DFT (r2SCAN) predicts that an O atom (bonded to 2 In and 2 Ga; 3.09 Å from the defect) at an O vacancy holding two H (charge +2; as one H on metal and a hydroxyl; the missing O was bonded to 2 In and 1 Ga; nearest metals Ga at 1.8 Å, In at 2.4 Å, Zn at 2.9 Å, In at 3.0 Å and In at 3.7 Å) in amorphous InGaZnO4 (cooled at 270 K/ps) (remark: such values missed their lab check; a learned potential made the glass) has an electric quadrupole coupling constant C_Q of the O-17 nucleus of 3.63 MHz and a quadrupolar asymmetry of 0.39.